Compound	Space group	Method	Result	experiment
YMn2O5	Pbam	r²SCAN+U	average linear TEC at T = 1300 K 9.1 ppm/°C	-
NbAlCa2O6	P2_1/c	r²SCAN	average linear TEC at T = 100 K 3.2 ppm/°C; average linear TEC at T = 200 K 6.7 ppm/°C; average linear TEC at T = 300 K 8.4 ppm/°C; average linear TEC at T = 400 K 9.3 ppm/°C; average linear TEC at T = 500 K 9.8 ppm/°C; average linear TEC at T = 700 K 10.3 ppm/°C	-
cubic Ti3Zn2O8	-	r²SCAN	average linear TEC at T = 200 K 4.2 ppm/°C; average linear TEC at T = 300 K 5.7 ppm/°C; average linear TEC at T = 400 K 6.6 ppm/°C; average linear TEC at T = 500 K 7.0 ppm/°C; average linear TEC at T = 700 K 7.5 ppm/°C; average linear TEC at T = 1000 K 7.8 ppm/°C	-
Sc2SeS2	Immm	r²SCAN	average linear TEC at T = 100 K 5.1 ppm/°C; average linear TEC at T = 200 K 8.6 ppm/°C; average linear TEC at T = 300 K 9.6 ppm/°C; average linear TEC at T = 400 K 10.1 ppm/°C; average linear TEC at T = 500 K 10.3 ppm/°C; average linear TEC at T = 700 K 10.5 ppm/°C	-
bcc Nb	-	r²SCAN	average linear TEC at T = 100 K 5.8 ppm/°C; average linear TEC at T = 200 K 7.6 ppm/°C; average linear TEC at T = 300 K 8.1 ppm/°C; average linear TEC at T = 400 K 8.3 ppm/°C; average linear TEC at T = 500 K 8.4 ppm/°C; average linear TEC at T = 700 K 8.6 ppm/°C	linear thermal expansion coefficient = 7.1 10⁻⁶/K (bcc, 298 K)
CaCo2Si2	I4/mmm	r²SCAN	average linear TEC at T = 1000 K 11.3 ppm/°C; average linear TEC at T = 1300 K 11.4 ppm/°C	-
Zn4Pt4La3	Immm	r²SCAN	average linear TEC at T = 100 K 10.7 ppm/°C; average linear TEC at T = 200 K 12.6 ppm/°C; average linear TEC at T = 300 K 13.0 ppm/°C; average linear TEC at T = 400 K 13.2 ppm/°C; average linear TEC at T = 500 K 13.3 ppm/°C; average linear TEC at T = 700 K 13.3 ppm/°C	-
Ir2Si	Pnma	r²SCAN	average linear TEC at T = 1000 K 7.8 ppm/°C; average linear TEC at T = 1300 K 7.9 ppm/°C	-
RuSi4P4	P1	r²SCAN	average linear TEC at T = 1000 K 6.1 ppm/°C; average linear TEC at T = 1300 K 6.2 ppm/°C	-
low clinoenstatite MgSiO3	-	r²SCAN	average linear TEC at T = 100 K 3.3 ppm/°C; average linear TEC at T = 200 K 6.8 ppm/°C; average linear TEC at T = 300 K 8.5 ppm/°C; average linear TEC at T = 400 K 9.4 ppm/°C; average linear TEC at T = 500 K 10.0 ppm/°C; average linear TEC at T = 700 K 10.6 ppm/°C	linear thermal expansion coefficient = 8.9 10⁻⁶/K (clinoenstatite, 293 to 873 K)
alpha-Zn3BO7P	-	r²SCAN	average linear TEC at T = 1000 K 8.1 ppm/°C; average linear TEC at T = 1300 K 8.2 ppm/°C	-
Al3Y2Si2	C2/m	r²SCAN	average linear TEC at T = 100 K 6.6 ppm/°C; average linear TEC at T = 200 K 10.9 ppm/°C; average linear TEC at T = 300 K 12.2 ppm/°C; average linear TEC at T = 400 K 12.7 ppm/°C; average linear TEC at T = 500 K 13.0 ppm/°C; average linear TEC at T = 700 K 13.2 ppm/°C	-
NiNbB2	Pnma	r²SCAN	average linear TEC at T = 100 K 2.4 ppm/°C; average linear TEC at T = 200 K 5.0 ppm/°C; average linear TEC at T = 300 K 6.5 ppm/°C; average linear TEC at T = 400 K 7.3 ppm/°C; average linear TEC at T = 500 K 7.8 ppm/°C; average linear TEC at T = 700 K 8.3 ppm/°C	-
ε-Fe2N-type W2C	-	r²SCAN	average linear TEC at T = 1000 K 6.6 ppm/°C; average linear TEC at T = 1300 K 6.8 ppm/°C	-
PtSr4O6	R-3c	r²SCAN	average linear TEC at T = 1000 K 13.4 ppm/°C; average linear TEC at T = 1300 K 13.5 ppm/°C	-
antiferroelectric ZrPbO3	-	r²SCAN	average linear TEC at T = 100 K 4.1 ppm/°C; average linear TEC at T = 200 K 5.5 ppm/°C; average linear TEC at T = 300 K 6.4 ppm/°C; average linear TEC at T = 400 K 6.8 ppm/°C; average linear TEC at T = 500 K 7.1 ppm/°C; average linear TEC at T = 700 K 7.3 ppm/°C	-